DFT results

tetragonal BrIO2Sb2 in P4mm, nanosheet, 1 layer thick by RPBE+D3 (remark: doubtful) → CBM depth below vacuum 5.55 eV